Q: What does r2SCAN give for orthorhombic InAu8Mg2 (space group Immm)?
A: The average Bader volume of Mg is 5.5 Å3, the average Bader volume of Au is 21.8 Å3 and the average Bader volume of In is 15.0 Å3.